- PtAgAu14 (Amm2): r²SCAN formation energy -0.01 eV atom⁻¹
- Zr12InSn3 (P4/mmm): r²SCAN formation energy -0.37 eV atom⁻¹
- MnTa₂O₆ (#162): r²SCAN+U formation energy -2.94 eV atom⁻¹
- Nb₃Au₂ (#139): r²SCAN formation energy -0.19 eV atom⁻¹
- HoPt₂Si₂ (#129): r²SCAN formation energy -1.16 eV atom⁻¹
- PbBi₂O₆ (#136): r²SCAN formation energy -1.00 eV atom⁻¹
- Ca2MnNi2 (C2/m): r²SCAN formation energy -0.08 eV atom⁻¹
- NdZnSbO (#129): r²SCAN formation energy -1.85 eV atom⁻¹